DFT results

Calculations on Hg<sub>2</sub>SnS<sub>2</sub>Te (space group No. 139) (at 4.5 GPa) with LDA (VWN) yield a D(E) averaged from about 0.2 eV below to about 0.2 eV above E<sub>F</sub> of 0.304 states/eV per atom.
Calculations on NaMnPO<sub>5</sub> (space group No. 2) (under +1.5% shear between [001] and [010]) with r²SCAN (remark: doubtful) yield a direction-averaged hole mass m<sub>h</sub> (harmonic mean) of 1.949 m_0.
With HSE06, we obtain for 2H-barium nickelate (remark: doubtful) a CBM effective mass of 1.35 m_0.
With MEAM (force field), we obtain for Fe<sub>3</sub>CoMnNi (space group No. 99) (biaxially strained by +1.6% in the (001) plane) a volume per atom of 11.8 Å³ per atom.
With HSE06, we obtain for HfTiW<sub>2</sub>Si<sub>4</sub> (space group No. 47) a volume per atom of 14.9 Å³ per atom.
Calculations on K2HfBr5I (space group I4mm) (on the lattice of Tl2HfBr5I) with r2SCAN+rVV10 yield a mean nearest-neighbor separation of 2.861 angstrom and a mean distance d<sub>avg</sub> of the 14 nearest atoms from the K site of 3.870 angstrom.
With r²SCAN, we obtain for La<sub>2</sub>Co<sub>2</sub>NiPt (space group No. 51) (100% unlike-species pairs, Pmma ordering) a volume per atom of 20.4 Å³ per atom.
Calculations on CrRhGa (space group No. 156) with r²SCAN yield a total magnetic moment per atom of 1.12 μB/atom.
Calculations on HgSiCl<sub>6</sub> (space group No. 148) with GW (G0W0@r2SCAN) yield a theoretical energy band gap of 3.29 eV.
With mBEEF, we obtain for corundum-type V<sub>2</sub>O<sub>3</sub> (space group No. 167) a total magnetic moment per atom of 0.80 μB/atom.
Calculations on ScGa<sub>3</sub>Al<sub>2</sub>N<sub>6</sub> (space group No. 21) with PET-OMAD-S (machine-learned potential) yield a polycrystalline shear modulus in the Voigt-Reuss-Hill approximation of 79.83 GPa, a Young's modulus (Voigt–Reuss–Hill average) of 208.2 GPa, a VRH Poisson's ratio of 0.304, an aggregate compressional wave velocity V<sub>P</sub> of 7.760 km/s, an isotropic aggregate V<sub>S</sub> of 4.117 km/s and a θ<sub>D</sub> from the mean sound velocity of 606.5 K.
Calculations on Ru2NiSnSi2 (space group P4/mmm) with rMS-RPBEl yield an E<sub>f</sub> of -0.37 eV atom⁻¹.